At the SOGGA level, Cs2SeI4 (I4/mmm) (+2.4% biaxial strain in the (001) plane) shows a computed band gap of 1.6 eV.
At the HSE06@PBE level, HgAs2O6 (P-31m) shows a computed band gap of 2.4 eV.
According to BEEF-vdW, V4InGaC2 (P-6m2) has a computed band gap of 0.0 eV.
According to HSE06+D3(BJ), W2Ti2S7Se (P3m1) (+3% equibiaxial strain in (0001), other strain components zero) has a computed band gap of 0.0 eV.
At the r2SCAN+rVV10 level, NaAlZrO4 (I-4) shows a computed band gap of 4.7 eV.
At the HISS+SOC level, In4PAs2Sb (I-42m) shows a computed band gap of 0.6 eV.
According to r2SCANh, YScN2 (Pmmn) has a computed band gap of 1.0 eV.
At the PBEsol level, ScZrSnN (P-3m1) shows a computed band gap of 0.0 eV.